Calculated properties

crystal	space group	measured	theory	calculated energy gap [eV]
YTiCl7	R3	-	HSE06	2.7
trigonal GeSbI2	P-3m1	-	r2SCAN+rVV10	0.4
rhombohedral BaCeO3	R-3c	BaCeO3 (Pnma): optical gap 3.1 eV (powder, onset of absorption edge, air-annealed, optical transmission)	HSE06	4.1
trigonal AsTeI	P3m1	-	HSE06	1.4